Calculated properties

AMSET (on r²SCAN's bands) gives HgGaAsBr₂ in Fddd (wavelength: 355, thickness: 2000, diameter: 80, bias: 5, gap: HSE06, bands: semilocal) a mobility of electrons in the photodiode of 85.4 cm²/(V s) and a mobility of holes in the photodiode of 2.2 cm²/(V s). AMSET (on r²SCAN's bands) predicts that TiSi39C40 in Pm (wavelength: 355, thickness: 2000, diameter: 80, bias: 5, gap: G0W0, bands: semilocal) has a mobility of electrons in the photodiode of 1304.1 cm²/(V s) and a mobility of holes in the photodiode of 237.0 cm²/(V s). AMSET (on r²SCAN's bands) predicts that As₂TeO₈ in P2₁/c has a mobility of electrons in the photodiode of 74.6 cm²/(V s) and a mobility of holes in the photodiode of 4.5 cm²/(V s). AMSET (on r²SCAN's bands) gives Cd₂B₂O₅ in P1̄ (wavelength: 248, thickness: 2000, diameter: 80, bias: 5, gap: HSE06, bands: semilocal) a mobility of electrons in the photodiode of 27.4 cm²/(V s) and a mobility of holes in the photodiode of 1.0 cm²/(V s). AMSET (on HSE06's bands) gives Cd4Ge3SiAs8 in P-4 (wavelength: 850, thickness: 800, diameter: 10, bias: 2.8, gap: HSE06, bands: hse06) a mobility of electrons in the photodiode of 5326.8 cm²/(V s) and a mobility of holes in the photodiode of 594.6 cm²/(V s). AMSET (on r²SCAN's bands) predicts that InSbS3 in Pnma (wavelength: 355, thickness: 2000, diameter: 80, bias: 5, gap: HSE06, bands: semilocal) has a mobility of electrons in the photodiode of 30.1 cm²/(V s) and a mobility of holes in the photodiode of 5.2 cm²/(V s). AMSET (on r²SCAN's bands) predicts that BiZnAlS₄ in P4/nnc (wavelength: 355, thickness: 2000, diameter: 80, bias: 5, gap: HSE06, bands: semilocal) has a mobility of electrons in the photodiode of 23.9 cm²/(V s) and a mobility of holes in the photodiode of 5.1 cm²/(V s). AMSET (on r²SCAN's bands) predicts that Li₂Ag₄PbBr₈ in P3̄m1 (wavelength: 266, thickness: 1200, diameter: 40, bias: 3, gap: HSE06, bands: semilocal) has a mobility of electrons in the photodiode of 28.2 cm²/(V s) and a mobility of holes in the photodiode of 2.1 cm²/(V s). AMSET (on r²SCAN's bands) predicts that MgInAlGeAs₄ in I4̄ (wavelength: 630, thickness: 500, diameter: 5, bias: 0, gap: HSE06, bands: semilocal) has a mobility of electrons in the photodiode of 2235.3 cm²/(V s) and a mobility of holes in the photodiode of 149.3 cm²/(V s). AMSET (on r²SCAN's bands) predicts that ordered Mg₀.₈Cd₀.₂S in I4/m (wavelength: 248, thickness: 2000, diameter: 50, bias: 3, gap: HSE06, bands: semilocal) has a mobility of electrons in the photodiode of 58.5 cm²/(V s) and a mobility of holes in the photodiode of 7.2 cm²/(V s). AMSET (on r²SCAN's bands) predicts that SrMgAl₄C₄ in P2/m (wavelength: 405, thickness: 400, diameter: 20, bias: 0.8, gap: HSE06, bands: semilocal, shift: 0.15) (remark: with an input set by hand) has a mobility of electrons in the photodiode of 87.9 cm²/(V s) and a mobility of holes in the photodiode of 23.6 cm²/(V s). AMSET (on r²SCAN's bands) gives HfSnO₄ in Cmmm a mobility of electrons in the photodiode of 149.8 cm²/(V s) and a mobility of holes in the photodiode of 13.7 cm²/(V s). AMSET (on HSE06's bands) predicts that MgSiAs2 in C222 (wavelength: 850, thickness: 600, diameter: 5, bias: 1.2, gap: HSE06, bands: hse06, shift: -0.3) (remark: with an input set by hand) has a mobility of electrons in the photodiode of 665.1 cm²/(V s) and a mobility of holes in the photodiode of 305.7 cm²/(V s). AMSET (on r²SCAN's bands) gives ordered GeTe₀.₅Se₀.₅ in R3m (wavelength: 1280, thickness: 2500, diameter: 30, bias: 5, gap: HSE06, bands: semilocal) a mobility of electrons in the photodiode of 300.0 cm²/(V s) and a mobility of holes in the photodiode of 173.7 cm²/(V s). AMSET (on HSE06's bands) gives LiSnS in C2/m (wavelength: 980, thickness: 1500, diameter: 20, bias: 2, gap: HSE06, bands: hse06) a mobility of electrons in the photodiode of 276.2 cm²/(V s) and a mobility of holes in the photodiode of 284.3 cm²/(V s). AMSET (on r²SCAN's bands) gives In₃AsP₂ in Imm2 (wavelength: 670, thickness: 2000, diameter: 20, bias: 3, gap: HSE06, bands: semilocal, hole mobility: 500) (remark: with an input set by hand) a mobility of electrons in the photodiode of 4984.4 cm²/(V s). AMSET (on HSE06's bands) predicts that CdGeAs₂ in Pna2₁ (wavelength: 850, thickness: 800, diameter: 10, bias: 2.8, gap: HSE06, bands: hse06) has a mobility of electrons in the photodiode of 6868.3 cm²/(V s) and a mobility of holes in the photodiode of 450.7 cm²/(V s). AMSET (on r²SCAN's bands) gives ZrGeO₄ in I4₁/amd (wavelength: 193, thickness: 1200, diameter: 40, bias: 3, gap: HSE06, bands: semilocal) a mobility of electrons in the photodiode of 49.3 cm²/(V s) and a mobility of holes in the photodiode of 7.3 cm²/(V s). AMSET (on r²SCAN's bands) predicts that ordered GaSe₀.₇₅S₀.₂₅ in P6₃/mmc (wavelength: 405, thickness: 500, diameter: 20, bias: 1.2, gap: HSE06, bands: semilocal) has a mobility of electrons in the photodiode of 225.6 cm²/(V s) and a mobility of holes in the photodiode of 90.3 cm²/(V s). AMSET (on r²SCAN's bands) predicts that Ba₃Bi₂O₆ in I4/mmm has a mobility of electrons in the photodiode of 15.8 cm²/(V s) and a mobility of holes in the photodiode of 78.0 cm²/(V s). AMSET (on r²SCAN's bands) gives Cd2Ge2AsP3 in C2 (wavelength: 670, thickness: 2000, diameter: 20, bias: 3, gap: HSE06, bands: semilocal, shift: 0.24) (remark: with an input set by hand) a mobility of electrons in the photodiode of 3157.8 cm²/(V s) and a mobility of holes in the photodiode of 474.7 cm²/(V s). AMSET (on r²SCAN's bands) predicts that Y₂TeO₆ in P321 (wavelength: 193, thickness: 1000, diameter: 30, bias: 2, gap: HSE06, bands: semilocal) has a mobility of electrons in the photodiode of 19.4 cm²/(V s) and a mobility of holes in the photodiode of 2.2 cm²/(V s). AMSET (on r²SCAN's bands) predicts that ordered Mg₀.₅Zn₀.₅Te in I4̄2d (wavelength: 455, thickness: 2000, diameter: 80, bias: 5, gap: HSE06, bands: semilocal) has a mobility of electrons in the photodiode of 329.5 cm²/(V s) and a mobility of holes in the photodiode of 39.3 cm²/(V s). AMSET (on HSE06's bands) predicts that Te₂Se in C2 (wavelength: 940, thickness: 600, diameter: 5, bias: 1.2, gap: HSE06, bands: hse06) has a mobility of electrons in the photodiode of 649.2 cm²/(V s) and a mobility of holes in the photodiode of 366.9 cm²/(V s).